crystal; system; functional; remark; uncorrected reaction energy for N uptake by the stoichiometric interface from N2 at 0 K [eV per N added]
Al(111)/w-Al0.67Sc0.33N(0001)/Al(111) capacitor in short circuit; 8 cation planes thick, ordered alloy with zigzag chains of the rarer cation, fcc Al strained to fit the film, abrupt single-domain model, with 1 N added for each outermost cation at its top interface, polarized away from the top interface; LDA on r²SCAN+rVV10 geometries; "not checked against measurements; an electrode reconstructed; an electrode reconstructed in the reference capacitor; includes any change in the interface's reconstruction"; -3.01
Mo(110)/w-Al0.67Sc0.33N(0001)/Mo(110) capacitor in short circuit; 8 cation planes thick, ordered alloy with zigzag chains of the rarer cation, bcc Mo strained to fit the film, abrupt single-domain model, with 2/3 N added for each outermost cation at its top interface, polarized toward the top interface; RPBE on r²SCAN+rVV10 geometries; "not checked against measurements; includes any change in the interface's reconstruction"; -1.34